DFT results

Zr3TiO8 [P-43m], at 7.5 GPa
functional: DFT-PBEsol
volume per atom: 10 Å3/atom